Computed values

AuNa3O (Pm-3m, No. 221) by SCAN → Poisson's ratio (Hill) 0.239, longitudinal wave velocity of the polycrystalline aggregate 3.689 km/s, polycrystalline transverse sound velocity 2.161 km/s, Debye temperature from elastic constants 269.2 K